Simulation summary

formula & symmetry & system & theory & remark & result & observed \\
\hline
NaScI$_{3}$ & P$\bar{6}$c2, no. 188 & - & r2SCAN+rVV10 & - & net magnetic moment 0.00 μB per atom & - \\
Tl$_{2}$HfSnSe$_{4}$ & C2/c, no. 15 & - & G0W0 with spin-orbit coupling & - & calculated band gap 1.10 eV & - \\
Ti$_{2}$InN & R$\bar{3}$m, no. 166 & - & linear response in r2SCAN & - & electron-phonon coupling λ in r2SCAN 0.61 & - \\
SnF$_{3}$ & R$\bar{3}$, no. 148 & - & DFT (r2SCAN) & - & volume 17.0 Å³ per atom & - \\
TiFeSb & F$\bar{4}$3m, no. 216 & - & DFT (PBE) & - & net magnetic moment 0.32 μB per atom & - \\
Rb$_{4}$BeP$_{2}$ & R$\bar{3}$m, no. 166 & - & r2SCAN+rVV10 & - & volume 35.4 Å³ per atom & - \\
PdZn2 & Pnma & wavelength: 633, thickness: 10 & r2SCAN, from the optical spectrum & - & plasma energy of the free electrons 6.59 eV & - \\
Hg$_{2}$SnCl$_{6}$ & C2/m, no. 12 & - & DFT (r2SCAN) & - & net magnetic moment 0.00 μB per atom & - \\
CaTl$_{2}$Bi$_{2}$Se$_{2}$ & R$\bar{3}$m, no. 166 & - & r2SCAN+rVV10 & - & density 7.60 g/cm³; energy above competing phases 36 meV/atom; cohesive energy 3.30 eV/atom & - \\
GaPH$_{3}$I$_{3}$ & R3, no. 146 & - & r2SCAN+D4 & - & formation energy -0.34 eV per atom & - \\
SrHg$_{2}$In$_{2}$ & I4/mmm, no. 139 & - & anisotropic Eliashberg theory in r2SCAN & - & superconducting temperature by anisotropic Eliashberg theory in r2SCAN 1.0 K & - \\
Li$_{5}$La$_{3}$ & P4/mmm, no. 123 & - & DFT (PBEsol) & - & logarithmic mean energy of the phonons that couple 7.9 meV; London penetration depth without defects 72 nm; coherence length without defects 64 nm; spread of the superconducting gap over the Fermi surface 70 %; product of λ and the phonons' mean square energy 116 meV² & - \\
SiTeO$_{4}$ & Pnma, no. 62 & - & HSE06, of the electrons alone, at long wavelengths & - & birefringence 0.257; refractive index 1.723 & - \\
Al$_{3}$AsSe$_{3}$ & Amm2, no. 38 & - & r2SCAN+rVV10 & - & formation energy -0.88 eV per atom & - \\
Rb$_{2}$PtS$_{2}$ & Immm, no. 71 & - & the Bethe-Salpeter equation (on r2SCAN's bands) & - & binding energy of the lowest singlet exciton by the Bethe-Salpeter equation 0.913 eV & - \\
beta-PbO & Pbcm & - & DFT (r2SCAN) & - & net magnetic moment 0.00 μB per atom & - \\
SbAsTe$_{2}$I$_{2}$ & P3m1, no. 156 & - & r2SCAN+rVV10 & - & density 5.74 g/cm³; energy above competing phases 11 meV/atom; cohesive energy 2.48 eV/atom & - \\
RbAg$_{2}$VS$_{4}$ & Ama2, no. 40 & - & hybrid DFT (HSE06) & - & calculated least direct gap 2.00 eV & - \\
K3BaSbTe & P-6m2 & - & DFT (r2SCAN) & - & formation energy -1.08 eV per atom & - \\
MgIBr & P3m1 & - & hybrid DFT (HSE06) & - & calculated least direct gap 4.27 eV & - \\
NiIn & Pm$\bar{3}$m, no. 221 & - & a learned potential, Reuss's bound at 300 K, on a structure that the potential relaxed and DFT didn't & - & Reuss bulk modulus at 300 K by a learned potential 123.8 GPa & - \\
LaHgMo2O8 & P-1 & window: 120 400 & DFT (r2SCAN) & with a line 89% as strong at 324 cm⁻¹ & strongest Raman line between 120 and 400 cm⁻¹ 180 cm⁻¹ & - \\
RbMgHF$_{2}$ & P4/mmm, no. 123 & - & r2SCAN+rVV10 & - & calculated band gap 6.31 eV & - \\
potassium lutetium tetrafluoride & No. 51 & - & DFT (r2SCAN) & - & density 4.75 g/cm³; energy above competing phases 55 meV/atom; cohesive energy 5.37 eV/atom & KLuF4 (phase not stated): density 5.2 g/cm³ \\
Li$_{2}$HgPb & P4/mmm, no. 123 & - & r2SCAN+rVV10 & - & calculated band gap 0.00 eV & - \\
Sm$_{2}$ThAlC & P4$_{2}$/mmc, no. 131 & - & PBEsol, Reuss's bound at 300 K & - & Reuss bulk modulus at 300 K by PBEsol 79 GPa & - \\
Ba$_{2}$GeBr$_{6}$ & P31m, no. 157 & - & r2SCAN+rVV10 & - & largest coupling of a longitudinal thickness vibration 2.8 %; largest longitudinal piezoelectric strain coefficient 11.5 pC/N; largest longitudinal piezoelectric stress coefficient 0.37 C/m²; largest longitudinal piezoelectric voltage coefficient 114.0 mV m/N; hydrostatic piezoelectric coefficient 4.6 pC/N; largest piezoelectric shear coefficient 21.6 pC/N & - \\
KAu$_{3}$S$_{2}$ & P$\bar{3}$m1, no. 164 & element: K & DFT (r2SCAN) & - & lowest frequency by r2SCAN among the optical phonons at the zone's centre and the waves that double the cell 13 cm⁻¹ & - \\
ThTiO$_{4}$ & I4$_{1}$/amd, no. 141 & - & DFT (r2SCAN) & - & density 6.38 g/cm³; energy above competing phases 32 meV/atom; cohesive energy 7.37 eV/atom & - \\
antiperovskite Sr$_{3}$PbO & - & - & r2SCAN with spin-orbit coupling & - & inversion energy by r2SCAN (negative if inverted) -0.32 eV & - \\
stannite Cu2ZnSiTe4 & I-42m & - & r2SCAN+rVV10 & - & volume 26.2 Å³ per atom & - \\
KLiBe2F6 & I4 & - & r2SCAN, of the electrons alone, at long wavelengths & - & birefringence 0.003; refractive index 1.307 & - \\